Relaxed structures from a DFT study of cleavage through a sheet of Ta on Ru sites in the (0001) plane of Ru (P63/mmc); 5.26 Ta per nm² or 1 per 3 primitive cells of the plane, neutral cell, cut between atomic planes 2.13 Å apart

They can include metastable forms, forms that only their symmetry keeps from distorting, and reference structures, such as a clean host or a free molecule. Many lattices were held, and may come from another functional. Learned potentials proposed many of the starting structures, and made any amorphous part.

A slab (23 Ru and 1 Ta atoms), relaxed in r2SCAN with the first 6 atoms held:
24
Lattice="4.0563 -2.3419 0 4.0563 2.3419 0 0 0 27.4" pbc="T T F"
Ru 2.705 -1.562 12.641
Ru 1.353 0.78 12.641
Ru 4.057 0.78 12.641
Ru 1.353 -0.781 14.771
Ru 4.057 -0.781 14.771
Ru 2.705 1.561 14.771
Ru 1.352 -0.78 6.309
Ru 4.058 -0.78 6.309
Ru 2.705 1.56 6.309
Ru 2.705 -1.562 8.356
Ru 1.353 0.78 8.353
Ru 4.057 0.78 8.353
Ru 1.35 -0.779 10.489
Ru 4.06 -0.779 10.489
Ru 2.705 1.558 10.489
Ru 2.705 -1.562 16.921
Ru 1.353 0.78 16.869
Ru 4.057 0.78 16.869
Ru 1.364 -0.787 19.052
Ru 4.046 -0.787 19.052
Ru 6.761 -0.768 19.052
Ru 1.353 0.78 21.122
Ru 4.057 0.78 21.122
Ta 2.705 -1.562 21.279

A periodic cell of the crystal with a sheet of the guest (Ru23Ta), relaxed in r2SCAN:
{"group": "P-62m", "cell": {"a": 4.684, "c": 17.181}, "sites": [["Ru", "1b", 0, 0, 0.5], ["Ru", "2c", "1/3", "2/3", 0], ["Ru", "2d", "1/3", "2/3", 0.5], ["Ru", "2e", 0, 0, 0.2499], ["Ru", "4h", "1/3", "2/3", 0.2528], ["Ru", "6i", 0, 0.3335, 0.3755], ["Ru", "6i", 0, 0.3364, 0.1275], ["Ta", "1a", 0, 0, 0]]}
